Simulation summary

Task: estimate the r2SCAN-D4//PBE0-D3(BJ) result for the gas-phase reaction InCl2(OMe) → InCl(OMe) + Cl (remark: not checked against measurements).
Answer: bond dissociation enthalpy at 298 K 351.9 kJ/mol

Task: estimate the ωB97M(2)//PBE0-D3(BJ) result for the gas-phase reaction ZrCp2Me2 → ZrCp2Me + Me (remark: not checked against measurements).
Answer: bond dissociation enthalpy at 298 K 264.2 kJ/mol

Q: What does ωB97M-V//PBE0-D3(BJ) give for the gas-phase reaction SiMe2(OH)2 → SiMe2(OH) + OH (remark: not checked against measurements)?
A: The bond dissociation enthalpy at 298 K is 565.3 kJ/mol, the Gibbs energy of reaction at 298 K and 1 bar is 515 kJ/mol, the Gibbs energy of reaction at 500 K and 1 bar is 481 kJ/mol and the Gibbs energy of reaction at 700 K and 1 bar is 447 kJ/mol.

Q: What does ωB97M(2)//PBE0-D3(BJ) give for the gas-phase reaction AlMe2(acac) → AlMe2 + acac (acac: acetylacetonato) (remark: not checked against measurements)?
A: The bond dissociation enthalpy at 298 K is 578.0 kJ/mol.

Task: estimate the CCSD(T)//PBE0-D3(BJ) result for the gas-phase reaction In(dmap) → In + dmap (dmap: 1-dimethylamino-2-propoxo) (remark: not checked against measurements; spin-orbit coupling is treated only roughly).
Answer: bond dissociation enthalpy at 298 K 385.0 kJ/mol

Task: estimate the PBE0-D3(BJ) result for the gas-phase reaction MoCl5(NHtBu) → MoCl5 + NHtBu (remark: not checked against measurements).
Answer: bond dissociation enthalpy at 298 K 131.7 kJ/mol and reaction entropy at 298 K and 1 bar 195 J/(mol K)

Q: What does r2SCAN-D4//PBE0-D3(BJ) give for the gas-phase reaction PCl2(SH) → PCl2 + SH (remark: not checked against measurements)?
A: The bond dissociation enthalpy at 298 K is 250.5 kJ/mol.

Q: What does PBE0-D3(BJ) give for the gas-phase reaction IrF6 → IrF5 + F (remark: not checked against measurements)?
A: The bond dissociation enthalpy at 298 K is 306.8 kJ/mol and the reaction entropy at 298 K and 1 bar is 175 J/(mol K).

Task: estimate the PBE0-D3(BJ) result for the gas-phase reaction SiCl3(SH) → SiCl3 + SH (remark: not checked against measurements).
Answer: bond dissociation enthalpy at 298 K 363.6 kJ/mol and reaction entropy at 298 K and 1 bar 150 J/(mol K)

Task: estimate the CCSD(T)//PBE0-D3(BJ) result for the gas-phase reaction Ga(OtBu)3 → Ga(OtBu)2 + OtBu (remark: not checked against measurements).
Answer: bond dissociation enthalpy at 298 K 399.6 kJ/mol

Task: estimate the ωB97M(2)//PBE0-D3(BJ) result for the gas-phase reaction Fe(tfac)2 → Fe(tfac) + tfac (tfac: trifluoroacetylacetonato) (remark: not checked against measurements; a ground state's spin is unsure).
Answer: bond dissociation enthalpy at 298 K 487.8 kJ/mol

Task: estimate the r2SCAN-D4//PBE0-D3(BJ) result for the gas-phase reaction FeCpCl(CO)2 → FeCp(CO)2 + Cl.
Answer: bond dissociation enthalpy at 298 K 292.4 kJ/mol